Calculations on a neutral Zr interstitial in ZrWN2 (P-6m2) (32-atom cell, from the pure elements) with r2SCAN meta-GGA (remark: doubtful: it includes the strain energy of another functional's geometry) yield an E_form of 5.29 eV. Calculations on a neutral Bi interstitial (Bi_i) in hexagonal Na3Bi (No. 194) (24-atom cell, Bi-rich growth conditions) with r2SCAN meta-GGA (remark: doubtful: the cell, or its vacuum, may be too small for this result) yield an E_form of 0.61 eV. With DFT (PBE), we obtain for a neutral Zn monovacancy (V_Zn) in B1 ZnO (32-atom cell, Zn-rich growth conditions) an E_form of 3.64 eV. With PET-OMAD-S (machine-learned potential), we obtain for a neutral Mo monovacancy (V_Mo) (site 2 of 2) in hexagonal TiMo3S8 (No. 187) (supercell size: 36 atoms, reference: pure elements) (remark: doubtful: it includes the strain energy of another functional's geometry) an E_form of 6.46 eV. Calculations on a neutral Ni monovacancy (V_Ni) (8-fold site) in hexagonal YNi5 (No. 191) (36-atom cell, Ni-rich growth conditions) with SevenNet-0 (machine-learned potential) yield an E_form of 1.44 eV. Calculations on a neutral Cr antisite on the Zr site (Cr_Zr) in trigonal HfZrCrN3 (No. 156) (supercell size: 36 atoms, reference: pure elements) with DFT (PBE) yield an E_form of 2.94 eV. With optB88-vdW, we obtain for a neutral Pd monovacancy (V_Pd) in tetragonal CaPd2As2 (No. 139) (supercell size: 25 atoms, reference: pure elements) an E_form of 0.39 eV. Calculations on a neutral Ag vacancy in AgReO4 (I41/a) (24-atom cell, from the pure elements) with DFT (PBEsol) yield an E_form of 1.23 eV. With DFT (PBE), we obtain for a neutral Se vacancy (site 3 of 6) in Cd3HgZn2Se6 (P3m1) (36-atom cell, from the pure elements) (remark: doubtful) an E_form of 1.67 eV. Calculations on a neutral Sb antisite on the In site (Sb_In) (site 4 of 4) in triclinic In4Al2As3Sb3 (No. 1) (supercell size: 24 atoms, reference: pure elements) with DFT-LDA (remark: doubtful: it includes the strain energy of another functional's geometry) yield an E_form of 1.33 eV. Calculations on a neutral F vacancy (site 1 of 3) in Mg3ZnF8 (Immm) (36-atom cell, from the pure elements) with DFT (PBEsol) yield an E_form of 6.78 eV. Calculations on a neutral Rh vacancy in Al2Rh (P4/mmm) (24-atom cell, Al-rich) with MACE-MPA-0 (machine-learned potential) yield an E_form of 0.67 eV. Calculations on a neutral Ba monovacancy (V_Ba) in cubic BaSrNiAsO6 (No. 216) (supercell size: 40 atoms, reference: pure elements) with DFT (PBE) (remark: doubtful: it includes the strain energy of another functional's geometry) yield an E_form of 7.96 eV. Calculations on a neutral O interstitial in Mn2ZrTiO6 (R3) (40-atom cell, from the pure elements) with BLYP (remark: doubtful: it includes the strain energy of another functional's geometry) yield an E_form of 0.01 eV. With SevenNet-0+D3(BJ) (machine-learned potential), we obtain for a neutral S antisite on the Se site (S_Se) (site 1 of 2) in trigonal ordered In0.25Ga0.75Se0.5S0.5 (No. 156) (supercell size: 32 atoms, reference: pure elements) an E_form of -0.27 eV. Calculations on a neutral Si-on-Ge antisite (site 2 of 4) in Pt2GeSi (Pm) (32-atom cell, from the pure elements) with r2SCAN meta-GGA yield an E_form of -0.33 eV. With DFT-LDA, we obtain for a neutral Sn monovacancy (V_Sn) in orthorhombic Ba2TiSnO6 (No. 38) (supercell size: 40 atoms, reference: pure elements) (remark: doubtful: it includes the strain energy of another functional's geometry) an E_form of 11.14 eV. With MACE-MPA-0 (machine-learned potential), we obtain for a neutral Se antisite on the S site (Se_S) (site 2 of 3) in trigonal ordered ZnS0.5Se0.5 (No. 156) (supercell size: 48 atoms, reference: pure elements) an E_form of 0.17 eV. Calculations on a neutral Ti monovacancy (V_Ti) in rhombohedral ordered Zr0.5Ti0.5N (No. 166) (supercell size: 28 atoms, reference: pure elements) with DFT-LDA (remark: doubtful: it includes the strain energy of another functional's geometry) yield an E_form of 3.86 eV. Calculations on a neutral O interstitial defect (O_i) in trigonal Ag9Ga2Sn (No. 147) (supercell size: 36 atoms, reference: pure elements) with r2SCAN meta-GGA yield an E_form of -1.11 eV. Calculations on a neutral Ni monovacancy (V_Ni) in tetragonal CaNi2Si2 (No. 139) (supercell size: 25 atoms, reference: pure elements) with SevenNet-0 (machine-learned potential) yield an E_form of 1.21 eV. With DFT (PBE), we obtain for a neutral Ta vacancy (site 2 of 2) in TiWTa4Al18 (Cmmm) (48-atom cell, from the pure elements) (remark: doubtful: it includes the strain energy of another functional's geometry) an E_form of 1.49 eV. Calculations on a neutral Se monovacancy (V_Se) (site 1 of 3) in monoclinic As2Se3 (No. 12) (30-atom cell, As-rich growth conditions) with SevenNet-l3i5+D3(BJ) (machine-learned potential) yield an E_form of 1.10 eV. Calculations on a neutral Sn monovacancy (V_Sn) in trigonal NbSnSe4 (No. 164) (supercell size: 24 atoms, reference: pure elements) with r²SCAN+D3(BJ) yield an E_form of 4.28 eV. Calculations on a neutral Te monovacancy (V_Te) in rhombohedral ordered MnTe0.5Se0.5 (No. 166) (supercell size: 28 atoms, reference: pure elements) with PET-OMat-S (machine-learned potential) yield an E_form of 2.04 eV. With DFT (PBEsol), we obtain for a neutral Nb monovacancy (V_Nb) in hexagonal ordered Ta0.5Nb0.5SSe (No. 187) (supercell size: 24 atoms, reference: pure elements) (remark: doubtful: it includes the strain energy of another functional's geometry) an E_form of 5.94 eV. With DFT (PBE), we obtain for a neutral O monovacancy (V_O) in rutile SnO2 (24-atom cell, Sn-rich growth conditions) an E_form of 1.39 eV. With DFT (PBE), we obtain for a neutral Ir monovacancy (V_Ir) in antifluorite Ir2P (24-atom cell, P-rich growth conditions) an E_form of 0.69 eV. With r2SCAN meta-GGA, we obtain for a neutral As interstitial (As_i) in orthorhombic In3P2As (No. 25) (supercell size: 24 atoms, reference: pure elements) an E_form of 3.12 eV. Calculations on a neutral Ge monovacancy (V_Ge) (site 2 of 3) in rhombohedral ordered Ge0.875Si0.125 (No. 146) (32-atom cell, Ge-rich growth conditions) with DFT (PBEsol) yield an E_form of 0.93 eV. Calculations on a neutral Br monovacancy (V_Br) in tetragonal LiBr (No. 139) ((001) biaxial strain ε = +2%, 32-atom cell, Br-rich limit) with DFT (PBE) yield an E_form of 4.13 eV. With rev-vdW-DF2, we obtain for a neutral S interstitial (S_i) in trigonal TaWS3Te (No. 156) (supercell size: 24 atoms, reference: pure elements) an E_form of 3.30 eV.